First-principles data

| formula | system | theory | remark | result |
|---|---|---|---|---|
| Mo(N(CH3)2)4(NH2) adsorbed on Mo/N-terminated β-Mo2N(001) | - | RPBE//rev-vdW-DF2 | the same calculation in rev-vdW-DF2 missed its lab check | ΔE_form (ref. Mo(s), CH₄(g), NH₃(g), H₂(g)) 10.03 eV |
| N_O in amorphous In-Ga-Zn-O (In:Ga:Zn = 2:2:1) | at an O site originally bonded to Ga at 1.85 Å, Ga at 1.86 Å, In at 2.25 Å, Fermi level at the conduction band minimum, against ½N2 and ½O2 | HISS | a learned potential made the glass; not checked against measurements, and a related check on crystals missed; a single hole may be bound too weakly; one site in one model | defect formation energy, q = 0 4.70 eV |
| Si2 adsorbed on Mo(321) | - | r2SCAN+rVV10//rev-vdW-DF2 | the same calculation in rev-vdW-DF2 missed its lab check; an adsorbate's atoms are at most weakly bonded to each other | formation energy relative to SiH₄(g) and H₂(g) -3.65 eV |
| cyclo[CH₂CH₂CH₂CH₂CH] on Si-terminated tetragonal MoSi₂(112) | - | rev-vdW-DF2 | this method missed its lab check | formation energy relative to CH₄(g) and H₂(g) 2.74 eV |
| CH₃C(CH)C(CH₂)(CH₃)O on Ru(0001) | - | rev-vdW-DF2 | this method missed its lab check | formation energy (gas-phase references: CH₄, H₂O, H₂) 4.25 eV |
| CHCO adsorbed on Co(0001) | - | RPBE//rev-vdW-DF2 | the same calculation in rev-vdW-DF2 missed its lab check | formation energy (gas-phase references: CH₄, H₂O, H₂) 3.52 eV |
| Rh(CH₂CHCH₂)₂ adsorbed on Si-terminated MnP-type RhSi(011) (axes b < a < c) | - | r2SCAN+rVV10//rev-vdW-DF2 | the same calculation in rev-vdW-DF2 missed its lab check | formation energy (reference species: Rh(s), CH₄(g), H₂(g)) 5.14 eV |
| AlH2Cp adsorbed on Al-terminated θ-CuAl2(001) | - | RPBE//rev-vdW-DF2 | the same calculation in rev-vdW-DF2 missed its lab check | formation energy (against AlH2Cp(g)) -1.11 eV; formation energy (reference species: Al(s), CH₄(g), H₂(g)) 6.05 eV |
| CH₂CNC on Rh(111) | - | r2SCAN+rVV10//rev-vdW-DF2 | the same calculation in rev-vdW-DF2 missed its lab check; the slab's lower magnetic state isn't used | formation energy (gas-phase references: CH₄, NH₃, H₂) 4.56 eV |
| Rh(C₂H₄)(PF₃)₂ adsorbed on the Al/Rh-terminated RhAl(110) surface | - | r2SCAN+rVV10//rev-vdW-DF2 | the same calculation in rev-vdW-DF2 missed its lab check | formation energy (reference states: Rh(s), CH₄(g), HF(g), PH₃(g), H₂(g)) -4.02 eV |
| nitrogen substituting for oxygen in amorphous indium gallium oxide with In:Ga = 1:5 | at an O site originally bonded to Ga at 1.84 Å, Ga at 1.84 Å, Ga at 1.92 Å, Fermi level at the conduction band minimum, against ½N2 and ½O2 | DD-PBE0 | a learned potential made the glass; not checked against measurements, and a related check on crystals missed; a single hole may be bound too weakly; one site in one model | defect formation energy, q = 0 4.31 eV |
| Ti(NH)I₄ adsorbed on the N/Ti-terminated TiN(100) surface | - | optB88-vdW//rev-vdW-DF2 | the same calculation in rev-vdW-DF2 missed its lab check | ΔE_form (ref. Ti(s), HI(g), NH₃(g), H₂(g)) -8.63 eV |
| Cl on O's site in amorphous In-Ga-Zn oxide (In:Ga:Zn = 10:1:1) | at an O site originally bonded to In at 2.01 Å, In at 2.12 Å, In at 2.14 Å, Fermi level at the conduction band minimum, against ½Cl2 and ½O2 | HSE06 (relaxed in HSE06) | a learned potential made the glass; not checked against measurements; one site in one model | defect formation energy, q = +1 1.23 eV; defect formation energy, q = -1 2.75 eV |
| +2 charged peroxide defect (self-trapped holes) in amorphous indium gallium zinc oxide (In:Ga:Zn = 4:1:1) | on atoms within a few Å of an O site at the top of the valence band, originally bonded to In at 2.05 Å, In at 2.11 Å, In at 2.15 Å, Fermi level at the conduction band minimum, against the perfect film | r²SCAN | a learned potential made the glass; not checked against measurements, and a related check on crystals missed; one site in one model | defect formation energy, q = +2 2.37 eV |
| CH3C(O)CC(CH3)O adsorbed on Al/Ni-terminated NiAl(110) | - | optB88-vdW//rev-vdW-DF2 | the same calculation in rev-vdW-DF2 missed its lab check | formation energy (gas-phase references: CH₄, H₂O, H₂) 4.02 eV |
| N on O's site in amorphous InGaZnO4 of low density (5.24 g/cm³) | at an O site originally bonded to Zn at 2.02 Å, Zn at 2.04 Å, In at 2.22 Å, In at 2.23 Å, Fermi level at the conduction band minimum, against ½N2 and ½O2 | HISS | a learned potential made the glass; not checked against measurements, and a related check on crystals missed; one site in one model | defect formation energy, q = -1 3.41 eV |
| an O vacancy in amorphous In-Ga-Zn oxide (In:Ga:Zn = 1:1:2) | mean over sites, Fermi level at the conduction band minimum, against ½O2 | HSE | a learned potential made the glass; not checked against measurements | defect formation energy, q = +2 3.62 eV |
| IrCl on Ir(111) | - | RPBE//rev-vdW-DF2 | the same calculation in rev-vdW-DF2 missed its lab check | formation energy (reference species: Ir(s), HCl(g), H₂(g)) 0.11 eV |
| interstitial H₂ in an amorphous In–Ga–Zn oxide with atomic ratio In:Ga:Zn = 2:1:2 | mean over sites beside voids, Fermi level at the conduction band minimum, against H2 gas | HISS | a learned potential made the glass; not checked against measurements | defect formation energy (DFE) for q = 0, H₂ in molecular form 0.19 eV |
| Ru(CH₃CH(CH₂)CH₃)Cl(CO)₃ adsorbed on a (100)-oriented, aluminum-terminated RuAl substrate | - | RPBE//rev-vdW-DF2 | the same calculation in rev-vdW-DF2 missed its lab check | formation energy (reference states: Ru(s), CH₄(g), H₂O(g), HCl(g), H₂(g)) 7.69 eV |
| C adatom on W(110) | - | r2SCAN+rVV10//rev-vdW-DF2 | the same calculation in rev-vdW-DF2 missed its lab check | formation energy relative to CH₄(g) and H₂(g) 0.68 eV |
| interstitial O in amorphous In-Zn oxide (In:Zn = 1:3) | at a site where it rests at charge 0 as a peroxide ion, with O bonded to Zn at 2.12 Å, In at 2.16 Å, and O bonded to Zn at 1.99 Å, Zn at 2.04 Å, Zn at 2.13 Å, Fermi level at the conduction band minimum, against ½O2 | HISS | a learned potential made the glass; not checked against measurements, and a related check on crystals missed; a single hole may be bound too weakly; one site in one model | defect formation energy, q = -1 -0.07 eV |
| EtCp adsorbed on Co/Si-terminated CoSi2(110) | - | optB88-vdW//rev-vdW-DF2 | the same calculation in rev-vdW-DF2 missed its lab check | formation energy relative to CH₄(g) and H₂(g) 6.07 eV |
| CH₃CCHC(CH₂)O adsorbed on the Al/Co-terminated CoAl(110) surface | - | rev-vdW-DF2 | this method missed its lab check | formation energy (gas-phase references: CH₄, H₂O, H₂) 4.36 eV |
| Ti(cyclo[CCHCHCHCHCH])(C6H6) adsorbed on Al-terminated Al3Ti(110) | - | r2SCAN+rVV10//rev-vdW-DF2 | the same calculation in rev-vdW-DF2 missed its lab check | formation energy (reference species: Ti(s), CH₄(g), H₂(g)) 13.25 eV |
| SiH2I adsorbed on Si-terminated PtSi(011) (axes b < a < c) precovered with 6.3 Cl per nm² | 1.58 nm² cell | r2SCAN+rVV10//rev-vdW-DF2 | the same calculation in rev-vdW-DF2 missed its lab check on clean surfaces | formation energy (gas-phase references: SiH₄, HI, H₂) -0.94 eV; change in adsorbate binding energy from the clean surface (positive = weakened, negative = strengthened) 1.04 eV |
| N_O in amorphous In-Ga-Zn-O (In:Ga:Zn = 3:1:1) | at an O site originally bonded to Zn at 2.00 Å, Zn at 2.06 Å, In at 2.12 Å, In at 2.21 Å, Fermi level at the conduction band minimum, against ½N2 and ½O2 | HISS | a learned potential made the glass; not checked against measurements, and a related check on crystals missed; a single hole may be bound too weakly; one site in one model | defect formation energy, q = 0 4.96 eV |
| F on O's site in amorphous In-Ga-Zn oxide (In:Ga:Zn = 1:2:1) | at an O site originally bonded to Zn at 1.87 Å, Zn at 1.91 Å, In at 1.99 Å, Fermi level at the conduction band minimum, against ½F2 and ½O2 | r²SCAN | a learned potential made the glass; not checked against measurements; one site in one model; the ion has left its site, so it's more like an interstitial near a neutral vacancy; includes a lasting rearrangement of the glass | defect formation energy, q = -1 -0.07 eV |
| Al(CH₃)Cl on Al-terminated gamma-TiAl(110) | - | RPBE//rev-vdW-DF2 | the same calculation in rev-vdW-DF2 missed its lab check | ΔE_form (ref. Al(s), CH₄(g), HCl(g), H₂(g)) -1.19 eV |
| Ir(CH3C(O)CHC(CH2)O)(acac) adsorbed on Si-terminated IrSi(011) (axes b < a < c) | acac: acetylacetonate | r2SCAN+rVV10//rev-vdW-DF2 | the same calculation in rev-vdW-DF2 missed its lab check | ΔE_form (ref. Ir(s), CH₄(g), H₂O(g), H₂(g)) 9.54 eV |
| interstitial fluorine in amorphous indium gallium oxide (In:Ga = 2:1) | at a site where it rests at charge -1 as a fluoride ion, with F bonded to Ga at 2.05 Å, In at 2.17 Å, In at 2.59 Å, Fermi level at the conduction band minimum, against ½F2 | HISS | a learned potential made the glass; not checked against measurements; one site in one model | defect formation energy, q = -1 -3.25 eV |
| fluorine substituting for oxygen in amorphous gallium zinc oxide with Ga:Zn = 1:2 | at an O site originally bonded to Zn at 1.90 Å, Zn at 1.92 Å, Zn at 1.95 Å, Zn at 2.04 Å, Fermi level at the conduction band minimum, against ½F2 and ½O2 | HISS | a learned potential made the glass; not checked against measurements; one site in one model; the ion has left its site, so it's more like an interstitial near a neutral vacancy | defect formation energy, q = -1 -0.22 eV |